DFT results

Crystal; Theory; Log10 of the contact resistivity in Ω cm²
P substituting for Si in the film (site 1, 2 Ge and 2 Si neighbors) of the amorphous Ti0.50(Si,Ge)0.50/Si0.5Ge0.5 contact (sample 11); a tunnelling model on HSE06 with spin–orbit coupling; -8.72